First-principles data

According to transition-state theory on r²SCAN+rVV10, the reaction [C6H13S]* + Ru(EtCp)2 → EtCp* + [C6H13S]Ru(EtCp) (Ru(EtCp)2 = bis(ethylcyclopentadienyl)ruthenium) at a full inhibitor layer of hexanethiol (bound by HexSH → C6H13S* + ½ H2; 5.6 per nm²), less one molecule per cell, on bare TiN(100) (1.78 nm² cell, gas at 10 Pa) (remark: not checked against measurements; from a constrained structure, not a true saddle; with estimated vibrations) has a lg(A/s⁻¹) for the forward reaction of the adsorbed reactant, T = 250 °C of 13.5 and a log10 k_fwd (k_fwd in s⁻¹, adsorbed reactant) at 250 °C of -43.8.